Relaxed structures from a DFT study of the N vacancy at the threading edge (a-type) dislocation in GaN (P63mc)

They can include metastable forms and reference structures, such as a clean host or a free molecule. Learned potentials proposed many of the starting structures, and made any amorphous part.

The defect in the dipole's cell (Ga340N339, charge -1), relaxed in r2SCAN:
679
Lattice="27.1075 0 -0.0001 1.6682 27.6389 -0.0003 0 0 10.3674" pbc="T T T"
Ga 22.772 0.149 0.006
Ga 19.425 0.17 0.002
Ga 26.164 0.3 0.007
Ga 16.017 0.372 0.001
Ga 2.477 0.512 0.005
Ga 12.622 0.57 0.001
Ga 5.88 0.687 0.003
Ga 9.241 0.714 0.002
Ga 21.117 2.883 0
Ga 24.427 2.917 0.002
Ga 0.685 3.057 0.003
Ga 4.104 3.263 0.002
Ga 7.569 3.465 0.002
Ga 3.351 8.695 0
Ga 7.667 17.402 -0.001
Ga 10.752 17.382 0
Ga 2.966 20.026 0.002
Ga 6.078 20.139 0.002
Ga 12.344 20.12 0.001
Ga 9.214 20.17 0.001
Ga 28.209 22.651 0.003
Ga 4.359 22.82 0.002
Ga 7.6 22.903 0.001
Ga 10.827 22.903 0
Ga 22.754 24.972 0.012
Ga 26.203 25.137 0.015
Ga 19.249 25.252 0.001
Ga 2.533 25.408 0.005
Ga 15.861 25.452 0
Ga 5.902 25.572 0.003
Ga 9.222 25.638 0.002
Ga 12.527 25.594 0
Ga 24.872 22.175 0.095
N 21.17 8.392 1.946
N 24.302 8.4 1.945
N 18.051 8.473 1.946
N 27.418 8.503 1.945
N 14.967 8.625 1.944
N 3.356 8.712 1.94
N 11.96 8.842 1.931
N 6.195 9.117 1.899
N 9.144 9.217 1.885
N 19.674 11.232 1.936
N 22.728 11.17 1.933
N 25.784 11.235 1.932
N 1.686 11.433 1.935
N 16.648 11.386 1.94
N 13.658 11.586 1.936
N 4.619 11.749 1.925
N 7.655 11.922 1.919
N 10.72 11.852 1.921
N 21.228 13.983 1.922
N 24.247 13.957 1.913
N 18.231 14.147 1.933
N 27.241 14.153 1.925
N 15.246 14.348 1.937
N 3.093 14.438 1.931
N 6.125 14.618 1.931
N 12.263 14.553 1.934
N 9.208 14.653 1.932
N 22.766 16.713 1.898
N 25.715 16.844 1.903
N 19.807 16.883 1.917
N 1.552 17.148 1.926
N 16.83 17.108 1.935
N 4.583 17.332 1.936
N 13.818 17.286 1.939
N 7.666 17.412 1.939
N 10.758 17.394 1.94
N 21.549 19.563 1.9
N 18.532 19.839 1.932
N 26.913 19.823 1.928
N 2.926 20.023 1.944
N 15.456 20.011 1.943
N 6.066 20.139 1.947
N 12.349 20.126 1.946
N 9.213 20.171 1.947
N 20.512 22.478 1.938
N 17.267 22.673 1.949
N 22.766 0.136 1.976
N 19.419 0.152 1.973
N 16.014 0.342 1.966
N 26.172 0.287 1.971
N 2.478 0.48 1.969
N 12.621 0.54 1.966
N 5.88 0.665 1.972
N 9.24 0.695 1.971
N 17.802 2.938 1.964
N 21.113 2.871 1.965
N 24.425 2.899 1.967
N 0.689 3.033 1.967
N 14.434 3.105 1.963
N 4.105 3.231 1.971
N 11.025 3.306 1.968
N 7.568 3.454 1.982
N 19.513 5.639 1.957
N 22.76 5.613 1.957
N 16.251 5.741 1.958
N 26.029 5.668 1.96
N 2.244 5.815 1.964
N 12.932 5.917 1.961
N 5.658 6.08 1.976
N 9.515 6.199 1.97
N 24.893 22.379 2
N 28.194 22.63 1.961
N 4.355 22.803 1.957
N 14.048 22.816 1.953
N 7.599 22.892 1.956
N 10.828 22.894 1.955
N 22.727 24.971 1.99
N 19.241 25.222 1.967
N 26.232 25.172 1.977
N 2.541 25.38 1.967
N 15.857 25.426 1.961
N 5.904 25.549 1.964
N 9.222 25.62 1.964
N 12.526 25.575 1.962
Ga 23.064 18.545 2.504
Ga 25.446 18.714 2.5
Ga 19.448 2.009 2.593
Ga 22.77 1.99 2.595
Ga 26.136 2.122 2.596
Ga 16.081 2.179 2.593
Ga 2.432 2.313 2.599
Ga 12.688 2.38 2.595
Ga 5.866 2.517 2.602
Ga 9.272 2.553 2.599
Ga 21.13 4.715 2.592
Ga 24.404 4.742 2.593
Ga 17.86 4.783 2.59
Ga 0.614 4.866 2.595
Ga 14.547 4.941 2.59
Ga 3.999 5.061 2.602
Ga 11.153 5.145 2.594
Ga 7.535 5.31 2.639
Ga 19.586 7.482 2.591
Ga 22.74 7.455 2.591
Ga 25.895 7.508 2.592
Ga 1.914 7.639 2.595
Ga 16.455 7.582 2.591
Ga 13.366 7.736 2.591
Ga 4.954 7.848 2.599
Ga 10.376 7.946 2.59
Ga 21.187 10.23 2.587
Ga 24.276 10.237 2.586
Ga 18.117 10.315 2.589
Ga 27.347 10.342 2.588
Ga 15.085 10.47 2.589
Ga 3.255 10.553 2.589
Ga 12.094 10.678 2.586
Ga 6.179 10.919 2.591
Ga 9.174 10.994 2.586
Ga 22.736 12.998 2.578
Ga 19.69 13.066 2.582
Ga 25.794 13.066 2.577
Ga 16.68 13.229 2.586
Ga 1.69 13.274 2.582
Ga 13.69 13.429 2.586
Ga 4.653 13.567 2.588
Ga 7.673 13.72 2.59
Ga 10.711 13.658 2.589
Ga 21.254 15.808 2.568
Ga 24.278 15.773 2.553
Ga 18.256 15.984 2.582
Ga 27.258 15.995 2.567
Ga 15.271 16.192 2.586
Ga 3.111 16.271 2.585
Ga 6.139 16.437 2.59
Ga 12.26 16.378 2.59
Ga 9.206 16.471 2.591
Ga 19.947 18.692 2.57
Ga 16.936 18.949 2.582
Ga 1.418 18.98 2.575
Ga 13.87 19.119 2.588
Ga 4.521 19.16 2.587
Ga 7.645 19.239 2.59
Ga 10.769 19.223 2.59
Ga 26.567 21.65 2.56
Ga 18.79 21.663 2.584
Ga 2.755 21.85 2.584
Ga 15.613 21.841 2.586
Ga 5.995 21.969 2.59
Ga 9.212 22.003 2.59
Ga 12.416 21.958 2.589
Ga 24.558 24.137 2.581
Ga 20.907 24.283 2.594
Ga 27.988 24.447 2.587
Ga 17.491 24.495 2.588
Ga 4.257 24.632 2.591
Ga 14.155 24.649 2.589
Ga 7.575 24.727 2.592
Ga 10.862 24.731 2.591
Ga 22.763 26.856 2.594
Ga 26.17 27 2.589
Ga 19.34 27.057 2.593
Ga 2.478 27.208 2.596
Ga 15.94 27.259 2.592
Ga 5.878 27.387 2.595
Ga 12.568 27.418 2.593
Ga 9.231 27.465 2.594
Ga 7.699 8.421 2.718
Ga 21.757 21.261 2.694
N 17.862 4.798 4.55
N 14.554 4.959 4.55
N 19.589 7.479 4.539
N 22.739 7.455 4.539
N 25.891 7.507 4.538
N 1.902 7.633 4.535
N 16.464 7.574 4.536
N 13.39 7.721 4.53
N 4.931 7.826 4.528
N 10.419 7.917 4.516
N 7.712 8.133 4.517
N 21.184 10.217 4.53
N 24.28 10.224 4.528
N 18.11 10.296 4.531
N 27.357 10.325 4.529
N 15.08 10.447 4.531
N 3.271 10.531 4.528
N 12.09 10.657 4.525
N 6.201 10.87 4.51
N 9.166 10.956 4.501
N 19.672 13.036 4.521
N 22.736 12.978 4.516
N 25.809 13.043 4.516
N 1.717 13.246 4.522
N 16.663 13.201 4.527
N 13.675 13.404 4.529
N 4.677 13.537 4.521
N 10.7 13.635 4.521
N 7.68 13.696 4.518
N 24.285 15.747 4.49
N 21.214 15.757 4.5
N 18.231 15.951 4.52
N 27.296 15.955 4.505
N 3.138 16.242 4.524
N 15.253 16.166 4.53
N 6.154 16.418 4.527
N 12.248 16.358 4.53
N 9.206 16.455 4.529
N 22.784 18.437 4.454
N 19.858 18.67 4.494
N 25.702 18.654 4.476
N 16.902 18.929 4.527
N 1.507 18.963 4.516
N 4.556 19.147 4.532
N 13.856 19.105 4.535
N 7.656 19.231 4.536
N 10.767 19.213 4.537
N 21.948 21.303 4.534
N 26.642 21.644 4.532
N 18.82 21.663 4.541
N 15.618 21.842 4.544
N 2.775 21.857 4.544
N 6.002 21.976 4.546
N 9.215 22.008 4.546
N 12.418 21.96 4.545
N 19.445 2.036 4.559
N 22.773 2.022 4.561
N 16.081 2.208 4.555
N 26.142 2.163 4.558
N 2.437 2.353 4.562
N 12.688 2.409 4.559
N 5.871 2.544 4.57
N 9.272 2.574 4.569
N 21.131 4.731 4.551
N 24.405 4.762 4.552
N 0.612 4.893 4.553
N 4 5.091 4.563
N 11.16 5.169 4.558
N 7.554 5.324 4.594
N 20.911 24.308 4.563
N 24.547 24.261 4.561
N 17.496 24.514 4.554
N 27.998 24.495 4.56
N 4.264 24.66 4.555
N 7.58 24.746 4.554
N 10.864 24.746 4.553
N 14.157 24.666 4.552
N 22.761 26.896 4.572
N 19.338 27.091 4.559
N 26.176 27.063 4.561
N 2.485 27.253 4.56
N 15.94 27.288 4.556
N 5.885 27.419 4.561
N 12.568 27.442 4.559
N 9.234 27.488 4.56
Ga 22.75 16.662 5.149
Ga 25.733 16.823 5.147
Ga 21.427 19.565 5.133
Ga 19.421 0.179 5.186
Ga 22.772 0.167 5.19
Ga 26.177 0.326 5.193
Ga 16.018 0.371 5.185
Ga 2.479 0.514 5.189
Ga 12.622 0.569 5.185
Ga 5.88 0.686 5.187
Ga 9.242 0.714 5.186
Ga 21.115 2.889 5.184
Ga 24.429 2.923 5.185
Ga 17.802 2.959 5.182
Ga 0.689 3.065 5.186
Ga 14.437 3.131 5.181
Ga 4.105 3.264 5.186
Ga 11.026 3.339 5.181
Ga 7.569 3.464 5.185
Ga 19.516 5.646 5.18
Ga 22.761 5.622 5.181
Ga 16.257 5.748 5.176
Ga 26.026 5.681 5.18
Ga 2.238 5.83 5.178
Ga 12.94 5.925 5.17
Ga 5.659 6.101 5.174
Ga 9.503 6.237 5.165
Ga 21.171 8.388 5.18
Ga 24.302 8.397 5.18
Ga 18.054 8.463 5.18
Ga 27.415 8.496 5.182
Ga 14.975 8.607 5.179
Ga 3.352 8.696 5.184
Ga 11.973 8.819 5.177
Ga 6.235 9.062 5.168
Ga 9.127 9.164 5.157
Ga 19.669 11.214 5.178
Ga 22.731 11.161 5.176
Ga 25.792 11.226 5.177
Ga 1.698 11.416 5.178
Ga 16.642 11.364 5.178
Ga 13.652 11.563 5.178
Ga 4.643 11.722 5.176
Ga 10.706 11.825 5.175
Ga 7.661 11.898 5.175
Ga 21.22 13.956 5.171
Ga 24.258 13.952 5.167
Ga 18.22 14.121 5.174
Ga 27.258 14.136 5.171
Ga 15.234 14.323 5.177
Ga 3.113 14.416 5.176
Ga 12.249 14.532 5.18
Ga 6.135 14.602 5.179
Ga 9.204 14.638 5.18
Ga 19.792 16.858 5.166
Ga 1.567 17.132 5.173
Ga 16.818 17.085 5.176
Ga 4.592 17.319 5.181
Ga 13.808 17.267 5.181
Ga 7.667 17.403 5.183
Ga 10.752 17.383 5.183
Ga 18.495 19.827 5.17
Ga 27.027 19.83 5.175
Ga 2.962 20.023 5.18
Ga 15.444 20 5.179
Ga 6.075 20.139 5.183
Ga 12.344 20.12 5.183
Ga 9.214 20.17 5.184
Ga 20.578 22.467 5.161
Ga 17.288 22.676 5.174
Ga 28.21 22.66 5.193
Ga 4.352 22.82 5.186
Ga 14.054 22.823 5.181
Ga 7.597 22.903 5.184
Ga 10.829 22.903 5.184
Ga 22.745 25.012 5.204
Ga 19.255 25.249 5.187
Ga 26.247 25.238 5.212
Ga 2.54 25.414 5.191
Ga 15.865 25.449 5.184
Ga 5.903 25.572 5.187
Ga 9.222 25.637 5.185
Ga 12.528 25.593 5.184
Ga 25.117 22.573 5.297
Ga 24.179 19.284 5.35
N 21.361 19.523 7.049
N 16.014 0.342 7.149
N 12.62 0.541 7.149
N 17.802 2.938 7.148
N 21.113 2.871 7.148
N 14.434 3.104 7.147
N 19.513 5.639 7.141
N 22.76 5.613 7.141
N 16.251 5.74 7.142
N 26.029 5.669 7.144
N 2.245 5.816 7.148
N 12.932 5.916 7.145
N 21.17 8.392 7.129
N 24.302 8.4 7.129
N 18.05 8.471 7.13
N 27.417 8.504 7.129
N 14.966 8.623 7.128
N 3.356 8.712 7.124
N 11.96 8.842 7.115
N 6.196 9.116 7.082
N 9.144 9.216 7.068
N 19.671 11.225 7.12
N 22.728 11.17 7.116
N 25.783 11.237 7.116
N 1.686 11.432 7.118
N 16.646 11.381 7.123
N 13.657 11.585 7.12
N 4.62 11.747 7.108
N 7.655 11.921 7.102
N 10.72 11.851 7.104
N 21.22 13.967 7.105
N 24.247 13.964 7.098
N 18.224 14.135 7.115
N 27.242 14.151 7.107
N 15.242 14.345 7.121
N 3.095 14.434 7.113
N 6.126 14.616 7.115
N 12.261 14.552 7.117
N 9.207 14.652 7.116
N 22.743 16.675 7.073
N 25.718 16.844 7.077
N 19.782 16.862 7.102
N 1.561 17.146 7.112
N 16.816 17.105 7.119
N 4.589 17.331 7.12
N 13.812 17.285 7.123
N 7.668 17.411 7.123
N 10.756 17.394 7.124
N 24.162 19.56 7.148
N 18.459 19.845 7.115
N 27.062 19.849 7.1
N 2.984 20.034 7.121
N 15.427 20.015 7.123
N 6.086 20.142 7.128
N 12.34 20.128 7.128
N 9.217 20.173 7.13
N 20.492 22.48 7.106
N 25.018 22.457 7.116
N 28.226 22.645 7.136
N 17.256 22.678 7.127
N 4.368 22.81 7.137
N 14.043 22.819 7.135
N 7.604 22.895 7.138
N 10.827 22.897 7.138
N 2.549 25.387 7.15
N 15.856 25.428 7.144
N 5.908 25.553 7.147
N 9.223 25.622 7.147
N 12.525 25.577 7.146
N 22.767 0.139 7.159
N 19.42 0.152 7.157
N 26.176 0.295 7.156
N 2.481 0.484 7.152
N 5.881 0.667 7.155
N 9.24 0.696 7.155
N 24.426 2.9 7.15
N 0.69 3.036 7.151
N 4.106 3.232 7.154
N 11.025 3.307 7.152
N 7.568 3.455 7.166
N 5.659 6.08 7.16
N 9.515 6.199 7.154
N 22.73 24.967 7.177
N 19.241 25.221 7.151
N 26.244 25.196 7.172
Ga 24.276 15.78 7.749
Ga 25.701 18.674 7.749
Ga 19.448 2.008 7.778
Ga 22.77 1.991 7.78
Ga 26.138 2.127 7.783
Ga 16.081 2.179 7.777
Ga 2.433 2.316 7.783
Ga 12.688 2.38 7.779
Ga 5.866 2.518 7.785
Ga 9.272 2.554 7.783
Ga 21.13 4.715 7.776
Ga 24.404 4.742 7.777
Ga 17.86 4.783 7.774
Ga 0.614 4.868 7.779
Ga 14.547 4.94 7.774
Ga 3.999 5.061 7.786
Ga 11.153 5.145 7.778
Ga 7.536 5.311 7.823
Ga 19.587 7.482 7.775
Ga 22.74 7.455 7.775
Ga 25.894 7.508 7.776
Ga 1.914 7.64 7.779
Ga 16.454 7.58 7.775
Ga 13.365 7.735 7.775
Ga 4.954 7.848 7.783
Ga 10.376 7.945 7.774
Ga 21.187 10.229 7.771
Ga 24.276 10.237 7.771
Ga 18.115 10.311 7.774
Ga 27.346 10.342 7.773
Ga 15.083 10.467 7.773
Ga 3.255 10.552 7.773
Ga 12.093 10.677 7.77
Ga 6.179 10.918 7.774
Ga 9.174 10.993 7.77
Ga 22.736 12.997 7.763
Ga 19.683 13.056 7.769
Ga 25.793 13.067 7.763
Ga 16.674 13.222 7.77
Ga 1.692 13.272 7.767
Ga 13.687 13.427 7.77
Ga 4.654 13.564 7.773
Ga 7.673 13.719 7.774
Ga 10.71 13.657 7.773
Ga 21.228 15.78 7.762
Ga 18.236 15.967 7.765
Ga 27.266 15.985 7.76
Ga 15.261 16.188 7.77
Ga 3.119 16.264 7.769
Ga 6.143 16.434 7.774
Ga 12.256 16.376 7.774
Ga 9.207 16.469 7.775
Ga 22.782 18.461 7.753
Ga 19.83 18.672 7.768
Ga 16.889 18.947 7.769
Ga 1.511 18.983 7.772
Ga 13.853 19.119 7.773
Ga 4.556 19.159 7.775
Ga 7.656 19.238 7.775
Ga 10.767 19.222 7.774
Ga 21.676 21.194 7.843
Ga 26.626 21.639 7.776
Ga 18.768 21.664 7.767
Ga 15.604 21.843 7.767
Ga 2.777 21.855 7.772
Ga 6.003 21.971 7.773
Ga 9.214 22.005 7.773
Ga 12.413 21.959 7.771
Ga 24.559 24.142 7.822
Ga 20.903 24.271 7.783
Ga 17.487 24.496 7.772
Ga 27.998 24.454 7.779
Ga 4.262 24.636 7.776
Ga 7.577 24.729 7.775
Ga 10.862 24.733 7.774
Ga 14.153 24.651 7.772
Ga 22.764 26.855 7.783
Ga 26.174 27.012 7.793
Ga 19.34 27.056 7.777
Ga 2.481 27.212 7.782
Ga 15.94 27.26 7.776
Ga 5.88 27.39 7.779
Ga 12.568 27.42 7.776
Ga 9.232 27.466 7.778
Ga 7.699 8.42 7.902
N 19.447 2.03 9.744
N 22.774 2.011 9.746
N 26.136 2.147 9.745
N 16.081 2.209 9.739
N 2.436 2.351 9.746
N 12.688 2.41 9.743
N 21.132 4.727 9.735
N 17.863 4.797 9.734
N 24.404 4.758 9.736
N 0.61 4.888 9.738
N 14.555 4.959 9.734
N 3.999 5.09 9.747
N 11.16 5.169 9.742
N 19.59 7.479 9.722
N 22.739 7.454 9.723
N 25.89 7.506 9.722
N 1.901 7.631 9.718
N 16.466 7.574 9.72
N 13.391 7.721 9.713
N 4.931 7.826 9.712
N 10.419 7.917 9.7
N 7.713 8.132 9.701
N 21.185 10.217 9.714
N 24.279 10.225 9.712
N 18.113 10.298 9.716
N 27.356 10.325 9.713
N 15.081 10.447 9.715
N 3.27 10.53 9.712
N 12.09 10.657 9.709
N 6.201 10.869 9.694
N 9.166 10.956 9.685
N 19.68 13.045 9.708
N 22.737 12.98 9.699
N 25.808 13.045 9.699
N 1.714 13.246 9.707
N 16.665 13.201 9.712
N 13.676 13.404 9.713
N 4.677 13.535 9.705
N 10.7 13.634 9.705
N 7.68 13.696 9.702
N 21.242 15.782 9.692
N 24.286 15.754 9.675
N 18.234 15.949 9.705
N 27.282 15.959 9.694
N 3.14 16.237 9.707
N 15.254 16.165 9.714
N 6.154 16.417 9.711
N 12.249 16.358 9.714
N 9.207 16.454 9.713
N 22.834 18.492 9.67
N 25.705 18.637 9.668
N 19.859 18.665 9.702
N 16.899 18.928 9.716
N 1.524 18.953 9.714
N 4.562 19.146 9.72
N 13.855 19.104 9.721
N 7.658 19.23 9.721
N 10.767 19.213 9.721
N 21.799 21.291 9.663
N 26.721 21.636 9.724
N 18.774 21.668 9.724
N 15.603 21.842 9.726
N 2.799 21.858 9.731
N 6.01 21.976 9.73
N 9.216 22.008 9.73
N 12.414 21.96 9.729
N 20.894 24.305 9.749
N 17.487 24.517 9.738
N 28.002 24.489 9.745
N 4.266 24.661 9.74
N 7.581 24.747 9.738
N 10.863 24.747 9.737
N 14.154 24.667 9.737
N 19.336 27.093 9.742
N 2.484 27.249 9.745
N 15.938 27.291 9.74
N 5.885 27.42 9.745
N 12.567 27.443 9.742
N 9.234 27.488 9.744
N 5.87 2.544 9.754
N 9.272 2.575 9.753
N 7.554 5.324 9.777
N 24.519 24.122 9.786
N 22.763 26.876 9.757
N 26.162 27.014 9.758
Ga 24.198 19.815 10.044
Ga 9.503 6.237 10.349
Ga 9.127 9.164 10.341
Ga 24.257 13.96 10.349
Ga 25.712 16.855 10.347
Ga 21.436 19.569 10.343
Ga 20.524 22.47 10.341
Ga 17.804 2.957 10.365
Ga 14.438 3.131 10.365
Ga 11.026 3.34 10.365
Ga 19.517 5.645 10.363
Ga 22.761 5.62 10.365
Ga 16.258 5.748 10.36
Ga 26.025 5.679 10.364
Ga 2.236 5.827 10.362
Ga 12.94 5.925 10.354
Ga 5.658 6.1 10.358
Ga 21.172 8.389 10.363
Ga 24.302 8.397 10.364
Ga 18.055 8.464 10.364
Ga 27.414 8.496 10.365
Ga 14.975 8.607 10.364
Ga 11.973 8.819 10.361
Ga 6.235 9.061 10.351
Ga 19.673 11.219 10.362
Ga 22.731 11.165 10.36
Ga 25.791 11.228 10.36
Ga 1.696 11.417 10.362
Ga 16.643 11.364 10.363
Ga 13.653 11.563 10.362
Ga 4.642 11.72 10.36
Ga 10.707 11.825 10.359
Ga 7.661 11.898 10.359
Ga 21.231 13.973 10.356
Ga 18.222 14.121 10.36
Ga 27.254 14.143 10.355
Ga 15.235 14.323 10.362
Ga 3.112 14.414 10.36
Ga 12.249 14.531 10.364
Ga 6.135 14.601 10.363
Ga 9.204 14.638 10.364
Ga 22.786 16.718 10.352
Ga 19.798 16.853 10.353
Ga 1.564 17.124 10.356
Ga 16.821 17.083 10.36
Ga 4.59 17.317 10.365
Ga 13.809 17.266 10.366
Ga 18.494 19.831 10.356
Ga 27.027 19.823 10.355
Ga 15.442 20.001 10.366
Ga 17.264 22.681 10.36
Ga 14.046 22.824 10.365
